DFT results

* ZnGaAsS (Pmm2): r2SCAN meta-GGA enthalpy of formation -0.61 eV per atom
* As2SeS2 (P21/c): HSE06 hybrid DFT calculated minimum direct band gap 1.92 eV
* Ti2NbAlC2 (P63/mmc): isotropic Eliashberg theory in r²SCAN T_c (iso. Eliashberg, r2SCAN) 0.0 K
* FeAlBP3O12 (P-6): r²SCAN+U compression modulus 82 GPa
* Tl6Ge2O7 (P-3): HSE06 with spin-orbit coupling where it matters, averaged at 300 K average effective mass of holes with the HSE06 hybrid functional 1.14 m_e
* K2PdV2O7 (C2/c): the Bethe-Salpeter equation (on r²SCAN's bands) Bethe-Salpeter binding energy E_b of the first singlet exciton 1.494 eV, energy of the first bright exciton relative to the lowest singlet exciton 953 meV, energy of the first non-dark singlet exciton relative to the lowest singlet 708 meV, total oscillator strength of the lowest bright exciton 0.34 per nm³, oscillator strength of the first bright exciton along its strongest polarization direction 1.0 per nm³, exciton singlet–triplet splitting 418.5 meV
* layered perovskite La2Ti2O7 (P21): DFT (PBEsol) calculated minimum direct band gap 2.89 eV; vs experimental value: optical gap 4.0 eV
* LaV3O9 (P21/m): HSE06 hybrid DFT calculated minimum direct band gap 4.22 eV
* TlTmS2 (R-3m): r²SCAN+rVV10 enthalpy of formation -1.74 eV per atom
* C15 MgZn2 (Fd-3m): r2SCAN meta-GGA crystallographic density D_x 5.36 g/cc, decomposition energy ΔE_d (compound minus competing phases) 10 meV per atom, cohesive energy 1.70 eV per atom, N(E_F) 0.18 per eV per atom; vs experimental value: MgZn2 (η', distorted Ni2In (B8_2) type, P21/m): density 4.34 g/cm³ (density from lattice constants, precipitate in Al-Zn-Mg alloy, electron diffraction)
* ordered Sc0.2Al0.8N (R3m), temperature: 300, grain: 20, mass of: Sc, mass: 69.7: Boltzmann equation in r²SCAN, with Sc's mass set to 69.7 Tr(κ_ph)/3 at room temperature from the phonon Boltzmann equation at the r2SCAN level, with one atomic species assigned a different mass 88.03 W/(m·K), largest principal value of the r2SCAN BTE lattice thermal conductivity tensor at room temperature with the mass of one element artificially altered 120.44 W/(m·K), minimum over directions of the lattice thermal conductivity κ_l at room temperature from r2SCAN Boltzmann transport with mass substitution on one element 23.21 W/(m·K), κ_lat anisotropy ratio (max/min) at room temperature from the r2SCAN phonon BTE with mass substitution on a single element 5.19, mean phonon thermal conductivity of the isotopically pure crystal at room temperature from the Boltzmann transport equation in r2SCAN, with the mass of one element altered 88.10 W/(m·K), r²SCAN BTE mode-averaged phonon linewidth normalized by frequency at room temperature with mass substitution on one element 0.30 %
* Y2BiS (R-3m), spin-orbit: if heavy: Ziman's formula (on r²SCAN's electron-phonon coupling, with PBEsol's spin-orbit correction) d ln ρ_e-ph/dT at room temperature (r2SCAN, SOC-corrected where applicable) 0.353 % per K
* Sr2HfGeO6 (I4/m): r2SCAN meta-GGA enthalpy of formation -3.08 eV per atom
* YTe2 (C2/m): r2SCAN meta-GGA crystallographic density D_x 5.38 g/cc, decomposition energy ΔE_d (compound minus competing phases) 53 meV per atom, cohesive energy 4.25 eV per atom
* Mg2AsI6Br (P-1), (134)-oriented surface: r2SCAN meta-GGA E_surf 0.10 J m⁻²
* Nb2AlC MAX phase (P63/mmc), spin-orbit: if heavy: r2SCAN meta-GGA ρ_ph(300 K) along the best-conducting direction (r2SCAN, SOC-corrected where applicable) 11.85 uOhm cm, resistivity anisotropy ρ_max/ρ_min (r2SCAN, with any spin-orbit correction) 5.01, phonon-limited resistivity at 77 K from the Ziman formula (r2SCAN, including any spin-orbit correction) 1.56 uOhm cm, d ln ρ_e-ph/dT at room temperature (r2SCAN, SOC-corrected where applicable) 0.425 % per K, τ_Drude (300 K, r2SCAN, SOC-corrected where applicable) 13.4 fs, plasma frequency (r2SCAN, with any SOC correction) 4.76 eV